At the RPBE//r²SCAN+rVV10 level, the reaction O-Mn(iPr-amd)* + H2S → O-Mn(SH)* + HiPr-amd (co-reactant's ligand exchange; following O-H* + Mn(iPr-amd)2 → O-Mn(iPr-amd)* + HiPr-amd; the grafted Mn is bonded to one O and one OH of the surface; iPr-amd = N,N'-diisopropylacetamidinato) on α-cristobalite SiO$_{2}$(101) with single silanols (one OH per surface Si) at 4.9 per nm² (A = 1.63 nm² per surface cell) (remark: not checked against measurements) shows an adsorption energy before reaction (negative if bound) of -0.11 eV, a reaction energy (from the separated reactants to the separated products) of -0.45 eV, a reaction energy (from the separated reactants to the separated products, at the best site found) of -0.57 eV, a reaction energy (from the separated reactants to the adsorbed products, before desorption) of -0.89 eV and a desorption energy of the gaseous product of 0.44 eV.

At the RPBE//r²SCAN+rVV10 level, the ligand transfer F* + CCl4 → Cl* + CFCl3, which hands Cl to a top Zr atom (originally bonded to 5 F and 3 O) on surface-fluorinated monoclinic ZrO$_{2}$(-111) (F coverage: 18.0 atoms/nm²) (surface area of 1.33 nm² per cell) (remark: not checked against measurements; the starting site has a lower form; the surface is metastable, as it has a lower form) shows an adsorption energy before reaction (negative if bound) of 0.33 eV, a reaction energy (from the separated reactants to the adsorbed products, before desorption) of 1.63 eV and a reaction energy (from the separated reactants to the separated products, in the surface's lowest form found) of 0.33 eV.

At the RPBE//r²SCAN+rVV10 level, the reaction O-H* + MgCp2 → O-Mg(C5H5)* + CpH (first ligand exchange) on Ge(100)-(2×1) with OH-Ge-Ge-H dimers, all oriented the same way along the row (A = 1.28 nm² per surface cell) (remark: not checked against measurements) shows an adsorption energy before reaction (negative if bound) of 0.75 eV, a reaction energy (from the separated reactants to the separated products) of -0.34 eV, a reaction energy (from the separated reactants to the separated products, at the best site found) of -0.45 eV, a reaction energy (from the separated reactants to the adsorbed products, before desorption) of 0.28 eV and a desorption energy of the gaseous product of -0.63 eV.

At the rev-vdW-DF2//r²SCAN+rVV10 level, the etch step (*N)2SiF2 + HCl(g) → (*N)SiClF2 + *NH (HCl breaking the Si-N back bond; once the site has reacted with 1 HF) on β-Si$_{3}$N$_{4}$(10-10) with a mixed termination of 4.5 NH$_{2}$ nm⁻² and 4.5 NH nm⁻² (simulation cell of 1.32 nm²) (remark: not checked against measurements; a proton is already shared or passed in the adsorbed state) shows an adsorption energy before reaction (negative if bound) of -1.21 eV.

According to rev-vdW-DF2//r²SCAN+rVV10, the ligand transfer F* + BCl3 → Cl* + BFCl2, which hands Cl to a top Ga atom (originally bonded to 5 F; already with 2 Cl in place of as many F) on GaF$_{3}$(01-12) surface at its five-coordinated site (surface area of 2.01 nm² per cell) (remark: not checked against measurements) has an adsorption energy before reaction (negative if bound) of -0.95 eV.

According to rev-vdW-DF2//r²SCAN+rVV10, the etch step Cl2(g) → Cl (on a further Si) + Cl (on a further Si), with the surface's Si-Si and Si-Si parted, and Si-H formed (the first reaction of Cl2 near the Ge-Si back bond of (*Si)GeCl3) on Si(111) with every top Si atom bearing a single H (surface area of 1.15 nm² per cell) (remark: not checked against measurements) has an adsorption energy before reaction (negative if bound) of -0.27 eV and a reaction energy (from the separated reactants to the product) of -0.79 eV.

According to ωB97M-V//r²SCAN+rVV10, the reaction Zn(C2H5)2(g) + H* → ZnC2H5* + C2H6(g) (exchange with a surface group; the molecule's C atom bonds to the surface group's H atom, and the rest of the molecule stays on the surface) at a surface N atom on H-covered GaN(000-1) (H on three top atoms in four, 1.05 nm² cell) (remark: not checked against measurements) has an adsorption energy before reaction (negative if bound) of -1.31 eV, a reaction energy (from the separated reactants to the separated products) of -0.88 eV, a reaction energy (from the separated reactants to the adsorbed products, before desorption) of -1.20 eV and a desorption energy of the gaseous product of 0.32 eV.

According to HSE06-D3(BJ)//r²SCAN+rVV10, the etch step (*GeH)(*Si)2Si(OH) + HCl(g) → (*Si)2SiCl(OH) + *GeH2 (HCl breaking the Si-Ge dimer bond) on Si$_{0.5}$Ge$_{0.5}$(100) in which every dimer has its Si capped by OH and its Ge by H, on alternate sides of the row (site Si initially bonded to O (1.66 Å), Si (2.35 Å), Si (2.37 Å) and Ge (2.47 Å), 1.22 nm² cell) (remark: not checked against measurements; one random arrangement of the alloy) has an adsorption energy before reaction (negative if bound) of -0.50 eV and a reaction energy (from the separated reactants to the product) of -1.08 eV.